Computed values

formula; symmetry; case; method; log tracer diffusion coefficient of Cu (or its upper limit) at 600 K in the perfect crystal [log₁₀ of cm²/s]; log10 of Cu's ionic conductivity (or its upper limit) at 600 K in the perfect crystal, in dynamics under a potential corrected by DFT [S/cm]; activation energy of Cu's diffusion in the perfect crystal, in dynamics under a potential corrected by DFT [eV]
Tl2CuInCl6; R3; element: Cu, temperature: 600, vacancies: 0; PET-MAD corrected by r2SCAN+rVV10, by classical dynamics; -5.26; -1.14; 0.30